Y₆TeS₁₂ in R3̄, No. 148 / PET-OMat-S (machine-learned potential) / E_f: -1.59 eV per atom
LaPrPt₁₀ in Immm, No. 71 / DFT (r2SCAN) / E_f: -0.84 eV per atom
TiGeSi in Fdd2 / DFT (r2SCAN) / E_f: -0.44 eV per atom
TiNi₂Si₂ in P4/mbm, No. 127 / PET-OMat-S (machine-learned potential) / E_f: -0.51 eV per atom
Zn₄TaPN₆ in Cm, No. 8 / hybrid DFT (HSE06) / E_f: -0.51 eV per atom
LaAu₂Al in R3̄m, No. 166 / PET-OMat-S (machine-learned potential) (remark: doubtful: it relaxed to a cell whose proportions differ from the given one's by over 8%) / E_f: -0.73 eV per atom
ordered Ta₀.₂₅Nb₀.₇₅C in Pm3̄m, No. 221 / DFT-PBEsol / E_f: -0.64 eV per atom
Ga₃BN₂As₂ in Cm, No. 8 / DFT (r2SCAN) / E_f: -0.22 eV per atom
Ta₄CuGa in I422, No. 97 / DFT (r2SCAN) / E_f: -0.15 eV per atom
MgPtIn in I4mm / rMS-RPBEl / E_f: -0.54 eV per atom
ordered Al₀.₂₅Ga₀.₇₅P₀.₅As₀.₂₅Sb₀.₂₅ in Pmm2, No. 25 / PBEsol+D3(BJ)-ATM+SOC / E_f: -0.26 eV per atom
InGaNBi in Pm, No. 6 / TM (remark: doubtful: it includes the strain energy of another functional's geometry) / E_f: 0.05 eV per atom
Be₂CdPbSe₄ in I4̄, No. 82 / DFT (LDA) / E_f: -0.53 eV per atom
HfTi₄ZrN₆ in P4/mmm, No. 123 / optB88-vdW (remark: doubtful: it includes the strain energy of another functional's geometry) / E_f: -2.02 eV per atom
OsP4 in C2221 / DFT-PBEsol / E_f: -0.42 eV per atom
PdPbF₆ in R3̄, No. 148 / DFT (LDA) / E_f: -1.87 eV per atom
AgAuSn in R-3m / PET-OMAD-S (machine-learned potential) / E_f: -0.06 eV per atom
CaTiO3 in R3c / r²SCAN+D3(BJ) / E_f: -3.49 eV per atom [experimental value: CaTiO3 (Pnma): formation enthalpy = -1660.6 kJ/mol (298 K)]
ordered KLiSe₀.₅S₀.₅ in Imma, No. 74 / DFT-PBEsol / E_f: -1.23 eV per atom
NaGaIn₂F₆ in R3̄m, No. 166 / hybrid DFT (HSE06) / E_f: -2.38 eV per atom
LaCoAs in I4₁md, No. 109 / SCAN+rVV10 / E_f: -0.99 eV per atom
YZrInAl in P4mm, No. 99 / DFT-PBEsol / E_f: -0.37 eV per atom
Ga2AlBAs4 in R3m / PET-OMAD-S (machine-learned potential) / E_f: -0.12 eV per atom
LaGaF₆ in Fm3̄m, No. 225 / BEEF-vdW / E_f: -3.47 eV per atom